Calculated properties

harmonic transition-state theory on RPBE//rev-vdW-DF2 predicts that the Ta(CH3)3Cl–Cl bond-breaking step Ta(CH3)3Cl2* → Ta(CH3)3Cl* + Cl* on Al-terminated Al3Ta(110) with 7.2 CH3 nm⁻² preadsorbed (1.4 nm² cell) (remark: the layer has a lower arrangement that the search missed; only an estimate, as no saddle converged; may be too fast, as any rise to the separated fragments isn't counted) has a log10 of the reactive uptake coefficient at 300 °C, excluding site blocking by the layer of -32.9.

r²SCAN predicts that an O atom (bonded to 4 In; 3.38 Å from the defect) at an O vacancy holding two H (charge +2; as one H on metal and a hydroxyl; the missing O was bonded to 4 In; nearest metals In at 2.1 Å, In at 2.1 Å, In at 2.4 Å, In at 2.6 Å and In at 3.5 Å) in glassy In2O3 (remark: not checked against measurements; a learned potential made the glass; without the cell's charged background, about 0.2 eV higher per unit of positive charge; with the core hole its sign may differ) has an O 1s binding energy shift without final-state effects, relative to the O average in the defect-free film of 0.17 eV and an initial-state O 1s core-level binding energy shift relative to the same atom in the defect-free structure of 0.13 eV.

a mean-field microkinetic model on rev-vdW-DF2 (worse than guessing on published processes) predicts that the Ir(CH2CHCHCH2)Cp/N2H4 thermal ALD process for Ir on Ir(211) (doses: 10 Pa for 2 s then 100 Pa for 10 s, with 5 s purges) (remark: this model missed its lab check; every site acts as a step edge in the model; the precursor already loosens a ligand as it lands; the model has no sink for the precursor's carbon, so any that stays limits growth; no growth of Ir, with solid C favoured; that may be false, as this functional puts deposition too far uphill) has a net Ir growth per cycle at 100 °C of 0.040 atoms/nm².

ωB97M-V//r2SCAN+rVV10 predicts that the reaction Ca* + 2 F* + 2 Si(CH3)3(OCH3)(g) → Ca vacancy + Ca(OCH3)2(g) + 2 SiF(CH3)3(g) at a top Ca atom (originally bonded to 7 F) on (111) CaF2 surface (1.52 nm² cell) (remark: r2SCAN+rVV10 missed its lab check on which materials etch) has an overall reaction energy, normalized per atom removed of 6.94 eV.

r2SCAN with HSE06 band edges predicts that a Nb atom occupying an Y lattice site in rhombohedral yttrium oxyfluoride in #166 (in the growth that favours it most, with chemical potentials relative to the elements of 0 eV for Nb and -3.25 eV for Y) (remark: not checked against measurements) has an E_form (EF at midgap) of 0.36 eV.

RPBE predicts that Co substituting for Mo at the (211) twin boundary in C11b MoSi2 (one solute atom per 0.85 nm²) (remark: not checked against measurements) has a change in ideal work of separation per segregant atom, Rice-Wang thermodynamic model, segregant at its most favourable site on either fracture surface (negative if embrittling) of -1.34 eV.

HSE06 predicts that Cl on O's site next to Nb on Zr's site in monoclinic ZrO2 in P21/c (charge -1, spin 1/2, on the O site with 3 Zr at a mean 2.09 Å, about C1 symmetry, nucleus: Zr with 6 O at 2.03 to 2.26 Å and 1 Cl at 2.61 Å, 3.62 Å from the atom with the most spin) (remark: hardly checked against measurements for such a metal; the isotropic part is numerically unsure by about 3 MHz; the isotropic part lacks core polarization) has a ⁹¹Zr principal hyperfine coupling constant of smallest magnitude of -10.3 MHz, an intermediate-magnitude principal value of the ⁹¹Zr hyperfine tensor of -10.6 MHz and a zirconium-91 principal hyperfine coupling (largest in magnitude) of -13.0 MHz.

PBEsol ΔSCF on r2SCAN+rVV10 geometries predicts that a Si atom (in C4H13N2Si; bonded to H and 2 N, and to O of the surface) of the adsorbed product of the step O-H* + SiH(NMe2)3 → O-SiH(NMe2)2* + HNMe2 on hydroxylated wurtzite ZnO(10-10) (OH_t 3.0 nm⁻², OH_br 3.0 nm⁻², H2O 3.0 nm⁻²) (coverage 0.75 per nm²) (remark: not checked against measurements; the product may have lower forms) has a Si 2p3/2 binding energy shift referenced to Si bonded to H and 3 N in gaseous SiH(NMe2)3 of -0.52 eV.

PBEsol at r2SCAN's lattice predicts that Mg on Hf's site next to N on O's site in HfZrO4 in Pc (polar orthorhombic phase, Hf and Zr in alternate (001) planes, charge +2, at a 3-fold site of O, C1 symmetry, local vibrational mode: the 2nd highest of 2, an asymmetric O-N-O stretch) (remark: its lab check passed, but had no case like this) has a harmonic frequency ω of 939 cm^-1.

PBEsol predicts that the band of the antisymmetric Ta-Cl stretch of Cl bonded to Mo and Ta (mixed with the symmetric Mo-Cl stretch of Cl bonded to three Mo; one mode per cell) at the reacting site after the step TaCl5 → TaCl4* + Cl* on bare Mo(110) surface (1.1 nm² cell) (remark: not checked against measurements; the product may have lower forms) has an IR intensity per cell from the dynamic dipole normal to the surface of 0.9 km/mol.

B3LYP-D4/C-PCM predicts that the third transition state in the aqueous cleavage of the Si-N bond of Si(OSi(OH)3)(OH)2-NHSiH3 (a cluster model of nitride with silica on it) by water (helped by NH3) (3 further explicit waters, etchant at 1 mol/L, associative path; at this point: Si-N breaks) has a d(Si–N) for the bond to the leaving group of 2.382 angstrom and an abs(ν_imag) of 161 cm^-1.

HSE06 gives F on O's site next to Ti on Hf's site in monoclinic HfO2 in P21/c (charge 0, spin 1/2, on the O site with 3 Hf at a mean 2.08 Å, about C1 symmetry, nucleus: Ti with 6 O at 2.00 to 2.32 Å and 1 F at 2.21 Å, part of the defect and with the most spin) an atomic spin population (Voronoi partitioning) of 0.912 electrons, a site-projected net spin of s character (PAW sphere) of 0.005 electrons, an integrated p spin density inside the atomic PAW sphere of 0.006 electrons and an integrated d spin density inside the atomic PAW sphere of 0.880 electrons.

DD-PBE0 on HSE06 geometries gives a Mg–Mg defect pair (Mg_Al–Mg_Al) in AlN (aluminum nitride) (charge 0, spin 1, about Cs symmetry, nucleus: Mg with 4 N at 1.97 to 2.29 Å, part of the defect, 2.02 Å from the atom with the most spin) (remark: the isotropic part lacks core polarization) an isotropic HFCC of magnesium-25 of 6.59 MHz and an axial component b of the ²⁵Mg hyperfine tensor (A∥ = A_iso + 2b) of -0.84 MHz.

ωB97X-D3(BJ) predicts that the transition state of the gas-phase reaction MoH2Cp2 + Si(OH)(CH3)(OSiH3)2 → MoH(OSi(CH3)(OSiH3)2)Cp2 + H2 (singlet path; second reactant: a molecular model of a silanol beside a methyl; surface modeled: a low-k organosilicate) has a forming H-H bond distance of 0.80 angstrom and a Mayer bond order (MBO) of the H–H bond being formed of 0.76.

ωB97X-D3(BJ) predicts that the addition reaction RuO4 + GeH4 → RuO2(GeH3O)(OH) in the gas phase has a Δ‡S at 298 K and 1 bar (singlet PES, referenced to separated reactants) of -123.7 J/(mol K) and a zero-point energy correction to the activation enthalpy from separated reactants (singlet pathway) of 0.5 kJ mol⁻¹.

rev-vdW-DF2 gives Mo in place of one N atom 0.8 Å below the N-terminated ε-TaN(10-11) surface (Mo relaxes off the site) (remark: this method missed its lab check on pure metals) a substitution energy E_sub, Mo on N site, μ_Mo = μ(bulk Mo), μ_N = μ(NH3, gas) − 3/2 μ(H2) of 2.97 eV.